Simulation summary

According to PBEsol, trigonal N36 Ti35 (P3m1, trigonal) has a net magnetization of 0.00 μB/atom.
At the r²SCAN+rVV10 level, Cd6Te5S (P3m1) shows a net magnetization of 0.00 μB/atom.
According to rev-vdW-DF2, trigonal Bi2 S1 Se2 (P-3c1, trigonal) has a net magnetization of 0.00 μB/atom.
According to r²SCAN+rVV10, Sc9Bi5O5 (P4/n) has a net magnetization of 0.00 μB/atom.